We ran MACE-MPA-0 (machine-learned potential) on Ag4ZnCdAl2Te8 (space group C2) and found that its formation energy from the elements is -0.32 eV per atom.

When CaZn3Al (space group I4mm) is calculated with DFT (LDA) (remark: doubtful: it includes the strain energy of another functional's geometry), the formation energy from the elements is -0.23 eV per atom.

When Mg2Cd2S3Te (space group P3m1) is calculated with DFT-r2SCAN, the formation energy from the elements is -1.11 eV per atom.

When Sc3Ni2Ga (space group P4/mmm) is calculated with DFT-HSE06 (remark: doubtful: it includes the strain energy of another functional's geometry), the formation energy from the elements is -0.57 eV per atom.

We ran DFT-HSE06 on CuIrS2 (space group P2/m) and found that its formation energy from the elements is -0.43 eV per atom.

When FrKCl2 (space group R-3m) is calculated with r2SCAN+D3(BJ), the formation energy from the elements is -2.25 eV per atom.

We ran rev-vdW-DF2 on Ag4BiSb3O4S4 (space group I4mm) and found that its formation energy from the elements is -0.71 eV per atom.

When Ga2Al8P4SbAs5 (space group C2) is calculated with DFT-HSE06, the formation energy from the elements is -0.58 eV per atom.

We ran DFT-PBEsol on CaLa2RhS2O4 (space group P-1) and found that its formation energy from the elements is -2.24 eV per atom.

We ran r2SCAN+D3(BJ)+SOC on Ir2CuAl4 (space group R-3m) (remark: doubtful: it includes the strain energy of another functional's geometry) and found that its formation energy from the elements is -0.75 eV per atom.

When CoAg3Cu4 (space group R3m) is calculated with DFT-PBEsol, the formation energy from the elements is 0.17 eV per atom.

When PdAu2In (space group I-4m2) is calculated with DFT-r2SCAN, the formation energy from the elements is -0.30 eV per atom.